DFT results

cubic Co$_2$TiSi (space group Fm$\bar{3}$m, cubic) by r²SCAN -> energy of the cheapest swap of two unlike atoms 2.72 eV